Calculated properties

1. Na2Ni3TiO6 in #12: DFT-r2SCAN G 90 GPa, elastic modulus (E) 226 GPa
2. β-potassium silanide in #62: DFT-r2SCAN G 9 GPa, elastic modulus (E) 23 GPa